Simulation summary

Q: What does r²SCAN give for CdZn2(PO4)2 in P-1?
A: The electron effective mass is 0.45 m_e.

Q: What does r²SCAN+rVV10 give for RbCrP₂Se₄S₃ in #5?
A: The electron effective mass is 5.00 m_e.

Q: What does r²SCAN+U give for NiMnTeO₆ in #102?
A: The electron effective mass is 0.67 m_e.

Task: estimate the r²SCAN+rVV10 result for Tl₂LaNpSe₄ in #10.
Answer: electron effective mass 1.00 m_e

Q: What does r²SCAN give for Ba6Zn7F26 in C2/m?
A: The electron effective mass is 0.55 m_e.

Q: What does r²SCAN+rVV10 give for Cs3Ho3PuS8 in R-3m?
A: The electron effective mass is 9.90 m_e.

Task: estimate the r²SCAN+rVV10 result for Ca₅Se₄S in #71.
Answer: electron effective mass 0.41 m_e

Task: estimate the r²SCAN+rVV10 result for C12H13Cl3O in P21.
Answer: electron effective mass 4.70 m_e